Calculated properties

formula; symmetry; system; theory; remark; change in the work of rigid separation from the pure host value, per manganese atom [eV]; rigid-block cohesive strength estimated at the separation of maximum traction in r2SCAN [GPa]; peak traction change Δσ_max/σ_max,0 relative to the pure crystal (estimated at the r²SCAN peak opening) [%]
Ir; Fm-3m; cleavage through a sheet of Mn on Ir sites in the (111) plane, 3.91 Mn per nm² or 1 per 4 primitive cells of the plane, neutral cell, cut between atomic planes 2.22 Å apart; r2SCAN+rVV10 on r2SCAN geometries; not checked against measurements; -0.10; 42.9; -4.9